Computed values

At the DFT (PBE) level, a neutral vacant N site (site 2 of 4) in ordered Ge₁.₅Si₁.₅N₄ in Imm2, orthorhombic (28 atoms/cell) shows a mean outward shift of the defect site's first shell of neighbours of 0.030 Å and a largest shift of a host atom of 0.127 Å. At the DFT (PBE) level, a neutral Si antisite on the Sn site (site 2 of 3) in ordered Si₀.₅Ge₀.₂₅Sn₀.₂₅ in Cm, monoclinic (36 atoms/cell) shows a mean outward shift of the defect site's first shell of neighbours of -0.176 Å and a largest shift of a host atom of 0.184 Å. At the DFT (PBEsol) level, a neutral N vacancy in CuAu-ordered GaAlN2 in P-4m2 (32-atom cell) shows a mean outward shift of the defect site's first shell of neighbours of -0.046 Å and a largest shift of a host atom of 0.103 Å. At the DFT (PBE) level, a neutral Ti-on-Ru antisite in B2 TiRu in Pm-3m (32-atom cell) shows a mean outward shift of the defect site's first shell of neighbours of 0.030 Å and a largest shift of a host atom of 0.030 Å. At the PBE+D3(BJ) level, a neutral Au vacancy (site 2 of 2) in LiAgAu2I8 in P-1 (24-atom cell) shows a mean outward shift of the defect site's first shell of neighbours of -0.111 Å and a largest shift of a host atom of 0.903 Å. According to DFT (PBE), a neutral vacant Zn site in LaZn₂ in Fd3̄m, cubic (24 atoms/cell) has a mean outward shift of the defect site's first shell of neighbours of 0.066 Å and a largest shift of a host atom of 0.086 Å. At the DFT-LDA level, a neutral vacant O site (site 3 of 4) in ZnMg₂O₃ in P2/m, monoclinic (24 atoms/cell) shows a mean outward shift of the defect site's first shell of neighbours of -0.042 Å and a largest shift of a host atom of 0.327 Å. According to DFT (PBEsol), a neutral V-on-Ti antisite in TiVO4 in P-421m (24-atom cell) has a mean outward shift of the defect site's first shell of neighbours of -0.033 Å and a largest shift of a host atom of 0.096 Å.